First-principles data

in-plane Au diffusion at the Cu(111)/TiN(111) coincidence interface (Ti-terminated TiN), matched at 4:3 surface cells, rotated by 30°, TiN strained by -2.4% and -2.4% by PBEsol (remark: the same calculation in r2SCAN missed its lab check; an idealized interface) => energy of the substitutional Au above the most stable state of Au there 0.00 eV, energy of the pair of substitutional Au and a vacancy on Cu sites above the most stable state of Au there 0.82 eV, energy of the Au interstitial or interstitialcy above the most stable state of Au there 1.09 eV